* HfTe7S8O32 [No. 1]: DFT-HSE06 magnetic moment 0.0 Bohr magnetons per atom
* Ca3Al2N4 [P212121]: DFT-r2SCAN bulk modulus B 117 GPa